{"formula": "clean Cu(111) versus hydroxylated monoclinic ZrO2(-111) with bridging OH at 4.5 per nm²", "case": "initial uptake of bis(cyclopentadienyl)dimethylhafnium with no inhibitor, at 10 Pa precursor", "xc": "transition-state theory on rev-vdW-DF2//r2SCAN+rVV10 (no better than guessing on published processes)", "remark": "this method missed its lab check on sticking probabilities; first steps on ideal surfaces, not a film's selectivity; the limits are for a further step that takes 1 s or no time; this approach missed its lab check on selectivity; uptake on Cu(111) may be too high", "lower limit of log10 of the uptake rate on Cu(111) over that on ZrO2 (150 °C)": -11.8, "lower limit of log10 of the uptake rate on Cu(111) over that on ZrO2 (250 °C)": -9.7, "lower limit of log10 of the uptake rate on Cu(111) over that on ZrO2 (350 °C)": -8.1, "upper limit of log10 of the uptake rate on Cu(111) over that on ZrO2 (150 °C)": -6.1, "upper limit of log10 of the uptake rate on Cu(111) over that on ZrO2 (250 °C)": -4.9, "upper limit of log10 of the uptake rate on Cu(111) over that on ZrO2 (350 °C)": -4.1}